DFT results

## H-terminated Si0.5Ge0.5(100)-(2×1) (one H per dimer atom), Cl atom (in Cl3Ga; bonded to Ga, and to Si of the surface) of reacted GaCl3 (inserted into a surface Ge-Si bond), coverage 0.82 per nm²
HSE06 ΔSCF on r2SCAN+rVV10 geometries results
remark: its lab check passed, but had no case like this; one random arrangement of the alloy; other products may be lower
Cl 2p3/2 BE (vs. E_vac of the adsorbate-free surface, one-point calibration to experiment): 204.41 eV

## bare Ge(100), with buckled dimers (p(2×2)), Cl atom (bonded to Ge of the surface) of reacted SiH3Cl (split into SiH3 (on Ge) and Cl (on Ge)), coverage 0.78 per nm²
HSE06 ΔSCF on r2SCAN+rVV10 geometries results
remark: its lab check passed, but had no case like this; other products may be lower
Cl 2p3/2 BE (vs. E_vac of the adsorbate-free surface, one-point calibration to experiment): 203.04 eV

## clean (10-10) surface of GaN, Cl atom (bonded to Al, and to Ga of the surface; one of 2 alike) of intact adsorbed AlCl3, coverage 1.01 per nm²
r2SCAN ΔSCF on r2SCAN+rVV10 geometries results
remark: its lab check passed, but had no case like this; at best metastable, as a reacted form is lower
Cl 2p3/2 BE (vs. E_vac of the adsorbate-free surface, one-point calibration to experiment): 204.03 eV

## bare θ-TaN(0001), ending in Ta, Cl atom (in Cl2Mo; bonded to Mo, and to 3 Ta of the surface) of reacted MoCl5 (split into Cl2Mo (on Ta) and 3 × Cl (on Ta)), coverage 1.12 per nm²
RPBE ΔSCF on r2SCAN+rVV10 geometries results
remark: its lab check passed, but had no case like this; the surface is metastable, as it has a lower form; other products may be lower
Cl 2p3/2 binding energy (referenced to the Fermi level, calibrated to one measured line): 200.72 eV

## bare Al(111) slab, Cl atom (bonded to Si; one of 4 alike) of intact adsorbed Si2Cl6, coverage 0.91 per nm²
RPBE ΔSCF on r2SCAN+rVV10 geometries results
remark: its lab check passed, but had no case like this; partly dissociated, with a bond stretched by over 18%; at best metastable, as a reacted form is lower; a charge-transfer final state, so the main line may lie higher
Cl 2p3/2 binding energy (referenced to the Fermi level, calibrated to one measured line): 199.90 eV

## bare Co(0001), Cl atom (bonded to Ti, and to Co of the surface; one of 2 alike) of intact adsorbed TiCl4, coverage 1.19 per nm²
r2SCAN ΔSCF on r2SCAN+rVV10 geometries results
remark: its lab check passed, but had no case like this
Cl 2p3/2 binding energy (referenced to the Fermi level, calibrated to one measured line): 198.36 eV

## a-SiO2 on a-InGaZnO4, added Cl atom (bonded to 1 Zn at 2.38 Å, 1 Ga at 2.39 Å and 1 In at 2.49 Å; 3.3 Å into the amorphous InGaZnO4 from the interface) at an O vacancy with added Cl (charge +1; 3.3 Å into the amorphous InGaZnO4 from the interface) in a stack
HSE06 ΔSCF results
remark: atoms' shifts narrowly missed their lab check; one small model of the interface; includes a wider rearrangement of the stack
Cl 2p3/2 core-level binding energy referenced to the a-InGaZnO4 VBM (calibrated against one experimental line): 197.07 eV

## clean (010) surface of β-Ga2O3, Cl atom (in AlCl2; bonded to Al) of reacted AlCl3 (split into AlCl2 (on Ga and O) and Cl (on Ga)), coverage 0.73 per nm²
PBEsol ΔSCF on r2SCAN+rVV10 geometries results
remark: its lab check passed, but had no case like this; the surface is metastable, as it has a lower form; other products may be lower
Cl 2p3/2 BE (vs. E_vac of the adsorbate-free surface, one-point calibration to experiment): 204.98 eV